First-principles data

r2SCAN+rVV10 gives α-quartz SiO2(10-10) with 7.6 vicinal silanols per nm², after adsorbing 0.8 HF per nm² (1.31 nm² cell) a Bader charge state (average net charge) of newly added H attached to 1 O of 0.59 e and an average H-O distance for added H with 1 bonded O neighbors of 0.962 Å.

PBEsol ΔSCF on HSE06 geometries gives a Si atom (bonded to 3 O at 1.59 to 1.62 Å and 1 N at 1.70 Å; bonded to the added O; 1.1 Å into the amorphous Si4O5N2 from the interface) at interstitial O (charge 0; 0.5 Å into the Si from the interface) in a stack of Si4O5N2 layer on the (001) surface of silicon (remark: atoms' shifts narrowly missed their lab check; one small model of the interface; the frozen core made Si's shifts 12% too large in test molecules; includes this model's interface dipole) a silicon 2p core-electron binding energy relative to its average inside the Si with the defect absent of 2.50 eV, a Si 2p core-level shift in the initial-state approximation, relative to the average for atoms inside the silicon in the absence of the defect of 0.75 eV and a final-state shift ΔE_FS(Si 2p) from the mean line inside defect-free Si of 1.75 eV.

optB86b-vdW on r2SCAN geometries predicts that Zr diffusion via vacancies in OsAl (Pm-3m) (on Al's site, paired with a vacancy of Al) (remark: not checked against measurements; in the lowest pair an atom of Os has filled the Al vacancy and left its own site empty) has a vacancy–solute binding energy, positive for attraction of 0.23 eV.

ωB97X-D3(BJ) predicts that the AlCl3···CH3C(O)OH reactant complex on the gas-phase protonolysis pathway to Al(CH3C(O)O)Cl2 + HCl (singlet) has a distance between the H and Cl atoms that become bonded in the reaction of 2.03 Å and a MBO(H–Cl) for the bond formed during the reaction of 0.18.